[OFR2] D023 InPd3, ε_biax = +2% in the (100) plane (remark: doubtful: the average over energy may be far from the value at the Fermi level itself, and can even change the other way): N(E) within ~0.2 eV of E_F = 0.454 states/eV per atom
[r²SCAN] LiO2Cl (space group C2/c) (remark: without LO-TO splitting): highest optical phonon frequency at Γ = 842 cm⁻¹
[PET-MAD-S 1.6 (machine-learned potential)] Cs2NaCdF6 (space group Fm-3m): lowest zone-center optical phonon frequency (negative if imaginary) = 63.32 cm⁻¹
[r²SCAN] HfBi2CaO6 (space group R3), ε_biax = -2.4% in the (0001) plane (remark: without LO-TO splitting): highest optical phonon frequency at Γ = 675 cm⁻¹